Simulation summary

## CuPbAsS3 (Pmn21), neutral H interstitial, 24-atom cell, from the pure elements
SCAN+rVV10 results
remark: doubtful: it includes the strain energy of another functional's geometry
E_f: 0.78 eV